Calculations on the (001) face of monoclinic NaRuBi₂O₆ (P2₁/c) (12.0 Å thin film) with HISS (remark: not the ground state) yield a magnetic moment per atom of 0.30 μB/atom.